crystal & case & measured & method & CBM depth below vacuum [eV] \\
\hline
GaP(110) slab & film 21.1 angstroms in thickness & electron affinity = 3.45 eV (single crystal, (110) face, cleaved surface, approximate preliminary value, photoemission) & WC & 4.31 \\